DFT results

At the r2SCAN+rVV10 level, hexagonal AuCu₆Sn₅ [P-6m2] shows a density of states within about 0.4 eV of the Fermi energy of 0.345 states/eV per atom.
At the HISS level, orthorhombic Ta₆TiW₅ [Immm] shows a density of states within about 0.4 eV of the Fermi energy of 0.655 states/eV per atom.
At the optB88-vdW level, Si substituting for Se (site 4 of 4) in 4H-NbSe2 [P-6m2] (12.5% Si) shows a density of states within about 0.4 eV of the Fermi energy of 0.642 states/eV per atom.
According to HSE06, trigonal Al₂GeRh₂ [P-3m1] has a density of states within about 0.4 eV of the Fermi energy of 0.326 states/eV per atom.
According to HISS, a Hf_Rh⁰ center (site 1 of 2) in tetragonal HfNbRh₆ [P4/mmm] (32-atom simulation cell) has a density of states within about 0.4 eV of the Fermi energy of 0.396 states/eV per atom.
At the PBEsol level, monoclinic Cu₃La₃Pd [C2] shows a density of states within about 0.4 eV of the Fermi energy of 0.847 states/eV per atom.
According to rVV10, an I_Te center (next to 1 Mo and 2 Ta) in triclinic Mo₃Se₆TaTe₂ [P1] (1 in every 4 substituted) has a density of states within about 0.4 eV of the Fermi energy of 0.255 states/eV per atom.
According to PBEsol, an As_P center in tetragonal CoNb₄P [P4/mcc] (1 in every 4 substituted) has a density of states within about 0.4 eV of the Fermi energy of 0.876 states/eV per atom.
According to LDA, a Vac_Au⁰ center (next to 8 Ag and 4 Au) in orthorhombic Ag₄Au₅In₂ [Pbam] (44-atom simulation cell) has a density of states within about 0.4 eV of the Fermi energy of 0.290 states/eV per atom.
According to HSE06, tetragonal GePd₅SiY₂ [P4mm] has a density of states within about 0.4 eV of the Fermi energy of 0.273 states/eV per atom.
At the PBEsol level, a neutral Y vacancy (14-fold site) in Y3AlN [Cmcm] (30-atom cell) shows a density of states within about 0.4 eV of the Fermi energy of 0.739 states/eV per atom.
At the HSE06 level, orthorhombic BaCo₂S₃ [Cmcm] (remark: doubtful: the run may have ended in a false, metastable or unconverged electronic or spin state) shows a density of states within about 0.4 eV of the Fermi energy of 0.028 states/eV per atom and a spin polarization near EF of -75.28 %.
At the r2SCAN level, Y3Mg2Ga [C2/m] shows a density of states within about 0.4 eV of the Fermi energy of 0.772 states/eV per atom, a modulus of rigidity (Hill average) of 33.04 GPa, a Young's modulus (Voigt–Reuss–Hill average) of 81.72 GPa, a Hill-averaged Poisson ratio of 0.237, a speed of sound (longitudinal, polycrystalline) of 4.800 km s⁻¹ and a polycrystalline shear wave velocity of 2.819 km s⁻¹.
According to HSE06, a Rb_Ba center in tetragonal Ba₂IrO₄ [I4/mmm] (1 in every 10 substituted) has a density of states within about 0.4 eV of the Fermi energy of 0.365 states/eV per atom.
At the PBEsol level, a Seᵢ⁰ center in tetragonal AlCu₂Se₄Zn [I-42m] (32-atom simulation cell) shows a density of states within about 0.4 eV of the Fermi energy of 0.454 states/eV per atom.
According to r2SCAN, orthorhombic BaGeSi [Amm2] has a density of states within about 0.4 eV of the Fermi energy of 0.464 states/eV per atom and an enthalpy of mixing ΔH_mix from the P6/mmm end members BaSi₂ and BaGe₂ of 24.13 meV atom⁻¹.
At the AM05 level, a Vac_F⁰ center (site 3 of 3) in triclinic F₆GaPd [P-1] (32-atom simulation cell) shows a density of states within about 0.4 eV of the Fermi energy of 0.395 states/eV per atom.
At the PBEsol level, tetragonal ordered YCu₄Al₀.₅Ga₁.₅ [P-4m2] shows a density of states within about 0.4 eV of the Fermi energy of 0.335 states/eV per atom and an enthalpy of mixing ΔH_mix from the I4/mmm end members YCu₄Al₂ and YCu₄Ga₂ of -4.328 meV atom⁻¹.
According to SCAN+rVV10, a B_O center in trigonal CO₂Ti₆ [P-31m] (1 in every 6 substituted) has a density of states within about 0.4 eV of the Fermi energy of 0.784 states/eV per atom.
At the rMS-RPBEl level, ZrSi2 [C2/c] shows a density of states within about 0.4 eV of the Fermi energy of 0.268 states/eV per atom.
At the r2SCAN level, a Zr_Hf center in tetragonal AlHfIr₂Sr [I-4m2] (1 in every 5 substituted) shows a density of states within about 0.4 eV of the Fermi energy of 0.492 states/eV per atom.
At the r2SCAN+SOC level, a Ba_La center in tetragonal ordered LaPt₂Ga₁.₅Al₀.₅ [P-4m2] (1 in every 8 substituted) shows a density of states within about 0.4 eV of the Fermi energy of 0.628 states/eV per atom.
At the r2SCAN+rVV10 level, Fe2O3 [R-3c] shows a density of states within about 0.4 eV of the Fermi energy of 0.177 states/eV per atom, a spin polarization near EF of -23.33 % and a maximum atom-resolved spin moment of 4.071 μ_B. In experiments on Fe2O3 (R-3c), the ordered moment is 5 μB (α, corundum, for Fe, approximate, neutron diffraction).
At the vdW-DF2 level, a P_Te center (site 1 of 2) in rhombohedral GaS₃Te₄Y₈ [R-3m] (1 in every 8 substituted) shows a density of states within about 0.4 eV of the Fermi energy of 0.405 states/eV per atom.
At the PBEsol level, cubic RuTiV₂ [F-43m] shows a density of states within about 0.4 eV of the Fermi energy of 1.136 states/eV per atom.
According to LDA, CdI2-type Te₂Zr (remark: doubtful) has a density of states within about 0.4 eV of the Fermi energy of 0.323 states/eV per atom.
According to PBEsol, a neutral Zr-on-Ti antisite in Zr2TiAl3 [P63/mmc] (36-atom cell) has a density of states within about 0.4 eV of the Fermi energy of 0.928 states/eV per atom.
At the WC level, tetragonal CaCu₄Ni₂ [I4/mmm] shows a density of states within about 0.4 eV of the Fermi energy of 0.668 states/eV per atom.
According to HSE06, a N_O center (site 1 of 2) in six-layer hexagonal BaO₃Ru (1 in every 18 substituted) has a density of states within about 0.4 eV of the Fermi energy of 0.265 states/eV per atom.
At the SCAN+rVV10 level, tetragonal Mg₄Sr₃Y [P4/mmm] shows a density of states within about 0.4 eV of the Fermi energy of 0.866 states/eV per atom.
According to r2SCAN, Nb substituting for Ti in TiV2Sn [P42/mmc] (25% Nb) (remark: doubtful: the cells may differ in a second way, such as a distortion that only some of them made, so their differences needn't come from the stated change) has a density of states within about 0.4 eV of the Fermi energy of 1.251 states/eV per atom.
At the PBEsol level, tetragonal AsLa₂O₂PPd₂ [P4mm] shows a density of states within about 0.4 eV of the Fermi energy of 0.410 states/eV per atom.